First-principles data

PET-MAD-S 1.6 (machine-learned potential) gives C40 CrSi2 a softest optical mode frequency at q = 0 (negative if unstable) of 204.4 cm^-1.
r²SCAN+rVV10 predicts that V4N (space group Cmmm) has an E_f of -0.7 eV/atom.
PBEsol predicts that Ag2In2Se3S (space group Pm) has an isotropic aggregate VP of 3.515 km/s, a polycrystalline transverse sound velocity of 1.504 km/s and a Debye temperature ΘD from the average sound velocity of 169.5 K.
PET-MAD-S 1.6 (machine-learned potential) gives BiPb2SbSe5 (space group Cm, No. 8) a softest optical mode frequency at q = 0 (negative if unstable) of -95.49 cm^-1.
r²SCAN+D3(BJ) predicts that C2H3AgClN (space group P2_1/m, No. 11) has an average volume per atom of 13 Å³ per atom.
PBEsol predicts that BiKLi2 (space group Pmmn, No. 59) has a bulk modulus K of 16 GPa.
PBEsol predicts that GaInTe4Zn (space group I-4, No. 82) (remark: doubtful) has a mean high-frequency relative permittivity of 11.21 and a zero-frequency electronic refractive index (directional average) of 3.348.
HSE06 predicts that AlC2Ti2V (space group P3m1, No. 156) has a calculated bandgap of 0.0 eV.
HSE06 gives InRe (space group P6/mmm, No. 191) an average volume per atom of 20 Å³ per atom.
r²SCAN+D3(BJ)-ATM predicts that BaLuO6Br (space group P312) (at 6 GPa) has an average volume per atom of 15 Å³ per atom.
LDA predicts that GaAlP2 (space group R-3m) (+3% biaxial strain in the (0001) plane) has an average volume per atom of 21 Å³ per atom.
PBEsol gives K2NaIrH6 (space group Fm-3m) (-1.6% biaxial strain in the (110) plane) (remark: without LO-TO splitting) a highest Γ-point phonon frequency of 2057 cm^-1.